Computed values

Calculations on the dication [Al(C2F3O2)(H2O)5]²⁺ in water (octahedral, singlet, ligand bound by 1 carboxyl O; ligand, in any protonation state: trifluoroacetate) with ωB97M-V/SMD//B3LYP-D4 with 12 explicit outer waters yield a total IAO charge on the outer water molecules of 0.81 e. With ωB97M-V/SMD//B3LYP-D4 with 12 explicit outer waters, we obtain for [Au(NH3)(H2O)]+ in water (linear, singlet) a total IAO charge on the outer water molecules of 0.22 e. With ωB97M-V/SMD//B3LYP-D4 with 12 explicit outer waters, we obtain for aqueous [Ba(C2H4NO2)(H2O)8]⁺ (tricapped trigonal prismatic, singlet, ligand bound by 1 carboxyl O; ligand, in any protonation state: glycinate) a total IAO charge on the outer water molecules of 0.28 e. With ωB97M-V/SMD//B3LYP-D4 with 12 explicit outer waters, we obtain for [Pt(C3H4N2)(OH)(H2O)2]+ in water (square planar, singlet, ligand bound by 1 ring N, protonated at ring N; ligand, in any protonation state: pyrazole) a total IAO charge on the outer water molecules of 0.25 e. Calculations on Au(SO3)(H2O)⁻ (aq) (linear, singlet, ligand bound by 1 S; ligand, in any protonation state: sulfite) with ωB97M-V/SMD//B3LYP-D4 with 12 explicit outer waters yield a total IAO charge on the outer water molecules of -0.24 e. With ωB97M-V/SMD//B3LYP-D4 with 12 explicit outer waters, we obtain for [VF(H2O)5]+ in water (octahedral, quartet) a total IAO charge on the outer water molecules of 0.27 e. With ωB97M-V/SMD//B3LYP-D4 with 12 explicit outer waters, we obtain for the aqueous [TiCl3(OH)(H2O)2] complex (octahedral, singlet) a total IAO charge on the outer water molecules of 0.32 e. Calculations on [SiO(C6H4O2)(OH)2]²⁻ dissolved in water (tetrahedral, singlet, ligand bound by 1 phenolic O; ligand, in any protonation state: catecholate) with ωB97M-V/SMD//B3LYP-D4 with 12 explicit outer waters yield a total IAO charge on the outer water molecules of -0.53 e.